DFT results

Ti-site Bi in TiHfCN [I-4m2, no. 119] (1 out of 8) was studied in r2SCAN, where its cell length a equals 4.500 Å, its unit-cell parameter c equals 9.037 Å, its mean dopant–neighbour distance over the 6 closest atoms equals 2.403 Å and its relative change in volume per atom equals 3.725 %. Within PBE, Ti-site Zr in TiCoGa5 [P4/mmm, no. 123] (1 out of 4) is found to have a ΔE_sub of -0.58 eV. An ultrathin sheet of HfPtS4 [P2/m, no. 10] (1 ML) was studied in HSE06@PBE (remark: doubtful: the cell's symmetry or starting geometry may have kept it from a lower structure), where its IP equals 6.48 eV. Al5GaN6 [C2/m, no. 12] was studied in PET-OMAD-S (machine-learned potential), where its θ_D from the mean sound velocity equals 1043 K. The (010) surface of MgZn2O3 [Imm2] (4.9 Å film) was studied in PBE, where its γ_surf equals 0.94 J m⁻². ordered PdSi0.5Ge0.5 [Pmc21, no. 26] was studied in SevenNet-0 (machine-learned potential), where its atomic volume equals 15.7 Å^3/atom. S substituting for Se (site 1 of 3) in In2Ga2Se3Te [P3m1] (1 in 12) was studied in MACE-MPA-0+D3(BJ) (machine-learned potential), where its ΔE_sub equals -0.13 eV. Within PBEsol+D3(BJ), an ultrathin sheet of ordered In0.5Ga0.5Se [P3m1, no. 156] (1 ML) (remark: doubtful) is found to have an electron affinity of 4.11 eV. Within PBEsol+D3(BJ), O-site P (next to 3 Mg and 3 Zn) in ordered Mg0.6Zn0.4O [R-3m, no. 166] (1 out of 20) (remark: doubtful) is found to have a net spin magnetic moment per cell of 0.357 Bohr magnetons and a max. atomic spin moment m_s of 0.137 Bohr magnetons. Within r2SCAN, the (001) ordered Ge0.5Si0.5O2 surface [P2/c, no. 13] (film thickness 4.7 Å) is found to have an IP of 8.18 eV. Within r²SCAN+rVV10, an ultrathin sheet of Zr3Se2S4 [P-1, no. 2] (1 ML) is found to have an IP of 6.48 eV. Sc2In2AlGaN6 [Cm, no. 8] was studied in mBJ, where its m_e* equals 0.27 m0. Within r2SCAN, Ni substituting for Pt in Pt [Fm-3m] (6.25% Ni) is found to have a cell length a of 3.921 Å, a mean dopant–neighbour distance over the 12 closest atoms of 2.744 Å and a relative change in volume per atom of -1.722 %. BaCd2CTe [P3m1] was studied in PBE (remark: doubtful), where its elastic constant C44 equals 26.13 GPa, its Poisson's ratio (Hill) equals 0.299, its aggregate compressional wave velocity V_P equals 3.351 km s⁻¹, its transverse wave speed c_T in a polycrystalline solid equals 1.796 km s⁻¹ and its θ_D from the mean sound velocity equals 200.3 K. strontium aluminum tantalate (Sr2AlTaO6) [P4/mmm, no. 123] was studied in r2SCAN, where its atomic volume equals 12.1 Å^3/atom. Within SevenNet-0 (machine-learned potential), SnGeW2O10 [Pm] is found to have an arithmetic mean of the Voigt and Reuss shear moduli of 22.07 GPa, a VRH-averaged elastic modulus E of 47.60 GPa and an ω_max(Γ) of the simulation cell of 922.5 cm^-1.